Simulation summary

LiMgN, (101) film, about 12 Å thick, with Ag for the outermost Li
functional: DFT (PBEsol)
average distance from each atom to its closest neighbor: 2.108 angstrom
out-of-plane distance between the outermost atoms: 10.76 angstrom
separation between a replacement atom and the closest atom in the rest of the thin film: 2.271 angstrom